First-principles data

Crystal	Symmetry	System	Method	Result
Pt4TiSe5Te5	P3m1	-	r2SCAN+D3(BJ)	density of states within about 0.4 eV of the Fermi level 0.399 states/eV per atom; spin polarisation near the Fermi level 13.49 %; largest spin moment on one atom 0.206 μB
ZnNi8Ir2	C2/m	Pt atom occupying an Ir lattice site, 1 in 6	DFT-HSE06	density of states within about 0.4 eV of the Fermi level 0.743 states/eV per atom